First-principles data

| formula | symmetry | method | remark | result |
|---|---|---|---|---|
| CuInZr | No. 189 | r2SCAN | - | formation energy per atom -0.32 eV/atom |
| Au2Zn | P63/mmc | r2SCAN | - | ratio of absorption cross-section to particle volume for a small sphere suspended in water at wavelengths of 400 to 700 nm 25 μm²/μm³; ratio of absorption cross-section to particle volume for a small sphere suspended in water at wavelengths of 700 to 1350 nm 2.5 μm²/μm³ |
| Ba₆I₃RhTe₂ | No. 12 | r2SCAN+rVV10 | - | formation energy per atom -1.57 eV/atom |
| Mg₄O₉Sb₂ | No. 2 | r2SCAN | - | n-type DOS effective mass 0.43 m0; effective density of states at the conduction band edge at room temperature 7.1e+18 cm^-3; ΔE to next CB 1.41 eV; hole eff. mass 13 m0; hole DOS effective mass 12 m0; effective density of states for holes at room temperature 1e+21 cm^-3 |
| B₂BaIrRh | No. 119 | r2SCAN | - | barium 5p occupation number per atom 6.0; barycentre of the filled part of the Ba 5p band referenced to the Fermi energy -13.73 eV; rhodium 4d occupation number per atom 8.2; barycentre of the filled part of the Rh 4d band referenced to the Fermi energy -3.50 eV; iridium 5d occupation number per atom 7.9; barycentre of the filled part of the Ir 5d band referenced to the Fermi energy -3.80 eV |
| RbGaZrBr6 | P-31c | r2SCAN+rVV10 | - | bromine 4p occupation number per atom 5.4; barycentre of the filled part of the Br 4p band referenced to the valence band edge Ev -2.28 eV |
| CuMn₂O₉Sr₄ | No. 1 | r2SCAN+U | - | formation energy per atom -2.51 eV/atom |
| NiRh₃Zn₄ | No. 123 | r2SCAN | - | ε″ (interband, 3 eV) 10; ε″ (interband, 5 eV) 6.1 |
| Au₄Cu₄Ga | No. 139 | r2SCAN | - | Fermi-level density of states g(EF) in the presence of SOC 0.31 per eV per atom |
| La2Rh3Au | R-3m | r2SCAN | - | formation energy per atom -0.72 eV/atom |
| MnGe2F6 | P21/c | r2SCAN+U | - | electron effective mass at 9° from the normal to the ab plane 1.0 m0; electron effective mass along b 1.6 m0; effective electron mass at 9° to the a direction 1.7 m0 |
| Pt₉SbZr₂ | No. 123 | r2SCAN | - | average interband ε₂ between 800 and 2500 nm 26 |
| CrCuSnTe₄ | No. 74 | r2SCAN+rVV10 | - | size of the spin moment per chromium atom with spin-orbit interaction included 3.13 μB |
| Cu2AuF6 | C2/c | r2SCAN+U | - | copper 3d occupation number per atom 9.1; barycentre of the filled part of the Cu 3d band referenced to the valence band edge Ev -4.00 eV; gold 5d occupation number per atom 9.1; barycentre of the filled part of the Au 5d band referenced to the valence band edge Ev -2.36 eV; fluorine 2p occupation number per atom 5.7; barycentre of the filled part of the F 2p band referenced to the valence band edge Ev -4.22 eV |
| GdSF | P4/nmm | r2SCAN | - | ΔE to next VB (same spin) 0.00 eV |
| GeSb₄Te₄ | No. 164 | r2SCAN+rVV10 | metallic, and in good metals electrons carry most of the heat | Pugh's ductility index (B/G) 1.46; longitudinal sound velocity 3.32 km s⁻¹; S-wave velocity VS 1.98 km s⁻¹; average sound speed v_avg 2.19 km s⁻¹; characteristic Debye temperature Θ 208 K; minimum lattice thermal conductivity 0.41 W/mK |
| Cu₅Mn₂O₁₈P₄ | No. 5 | HSE06 | - | largest absolute integrated magnetization in any Mn atomic sphere 3.29 μB; largest absolute integrated magnetization in any Cu atomic sphere 0.78 μB |
| Ca₂Cl₉Cs₃Pu | No. 164 | r2SCAN+U | - | formation energy per atom -2.50 eV/atom |
| BCo₃GeY | No. 191 | r2SCAN | - | density of states at the Fermi energy 0.32 per eV per atom |
| Ag₂Bi₄LaY | No. 99 | r2SCAN+rVV10 | - | lanthanum 5d occupation number per atom 2.2; barycentre of the filled part of the La 5d band referenced to the Fermi energy -2.30 eV; lanthanum 4f occupation number per atom 0.2; barycentre of the filled part of the La 4f band referenced to the Fermi energy -1.29 eV; yttrium 4d occupation number per atom 2.1; barycentre of the filled part of the Y 4d band referenced to the Fermi energy -2.34 eV |
| InMgSrZn₂ | No. 44 | r2SCAN | - | ratio of absorption cross-section to particle volume for a small sphere suspended in water at wavelengths of 400 to 700 nm 20 μm²/μm³; ratio of absorption cross-section to particle volume for a small sphere suspended in water at wavelengths of 700 to 1350 nm 6.2 μm²/μm³ |
| CeK₃Se₆Y₂ | No. 12 | r2SCAN+rVV10 | - | cerium site moment 1.01 μB |
| IrLaPdSn₂ | No. 11 | r2SCAN | - | lanthanum electric field gradient (Vzz) 6.16 ×10²¹ V/m²; ηQ(La) 0.11; unsigned quadrupole coupling constant (QCC) of La 30.7 MHz; frequency of the uppermost La NQR line 6.56 MHz; palladium electric field gradient (Vzz) 6.86 ×10²¹ V/m²; ηQ(Pd) 0.28 |
| Li₂RbSb₂Sc | No. 164 | r2SCAN+rVV10 | - | electron effective mass 1.10 m0 |
| CaIrO₆Sr₂ | No. 14 | r2SCAN | - | cell volume per atom 13.8 A^3/atom |
| C4H10CuN2O4 | C2/m | r2SCAN+rVV10 | - | band gap pressure coefficient -0.7 meV/GPa; calculated hydrostatic deformation potential of the gap (dE_g/dlnV) 0.02 eV; calculated dE_g^dir/d ln V 0.02 eV; slope of ln(magnetic moment) vs. ln(volume) 0.12; bulk modulus 29.5 GPa |
| FeInO | No. 123 | r2SCAN+rVV10 | - | density of states at the Fermi energy 0.38 per eV per atom |
| GaRu₆Zr₅ | No. 71 | r2SCAN | - | optical reflectivity R at 450 nm 51 %; optical reflectivity R at 550 nm 49 %; optical reflectivity R at 633 nm 51 %; optical reflectivity R at 650 nm 51 % |
| LiNiTc2O8 | P-3m1 | r2SCAN | - | average spin moment ms per Ni site including the moments it induces 1 μB |
| InLaSb₂ | No. 123 | r2SCAN+rVV10 | - | ε″ (interband, 0.5 eV) 109; ε″ (interband, 0.75 eV) 49; ε″ (interband, 1 eV) 37; ε″ (interband, 1.25 eV) 20; ε″ (interband, 1.5 eV) 12; ε″ (interband, 2 eV) 11 |
| Cs2LiVS4 | Fddd | r2SCAN with spin–orbit coupling | - | hole-band spin splitting 0.00 meV; spin-splitting parameter α of the valence band 0.00 eV Å; conduction-band spin splitting Δc 0.00 meV; spin-splitting coefficient αCB 0.00 eV Å |
| Pt₉TiV₂ | No. 123 | r2SCAN | - | Bader volume averaged over Ti sites 8.7 Å³; Bader volume averaged over V sites 9.3 Å³; Bader volume averaged over Pt sites 16.9 Å³ |